Simulation summary

r2SCAN+rVV10 run on otherwise H-covered Ge(110), band of the Ge-H stretch of GeH bonded to three Ge (3 modes per cell) at the reacting site after the step BH3(g) → BH2* + H* (at two bonded surface atoms (bare Ge and bare Ge)), 1.4 nm² cell (remark: not checked against measurements; the product may have lower forms) finished: I_IR per cell (E ⊥ surface) = 36 km/mol
r2SCAN+rVV10 run on GaN(0001) (0.75 ML NH2 and 0.25 ML NH3 filling the Ga top sites) + 1.9 HCl adsorbed per nm², 1.05 nm^2 surface supercell (remark: a rebuilt layer, which a real surface needn't reach; the polar slab has an unscreened field) finished: vacuum level shift relative to the unmodified surface, referenced to the electrostatic potential deep in the slab = 0.76 eV
HSE06 run on bixbyite Y2O3, complex of an Al-for-Y substitution and a Hf-for-Y substitution, charge 0, spin 1/2, on the Y site with 6 O at a mean 2.28 Å and the Y site with 6 O at a mean 2.28 Å, about C1 symmetry, nucleus: O with 4 Y at 2.23 to 2.31 Å, 4.09 Å from the atom with the most spin (remark: the sign means little, as η is near 1) finished: e²qQ/h for ¹⁷O = -0.90 MHz, asymmetry parameter of the electric-field-gradient (EFG) tensor = 0.93
PBE0-D3(BJ)//ωB97X-D3(BJ) run on addition reaction RuOF4 + HF → Ru(OH)F5 in the gas phase (remark: not checked against measurements; spin-contaminated) finished: H(products) − H(reactants) at 298 K = 64.0 kJ mol⁻¹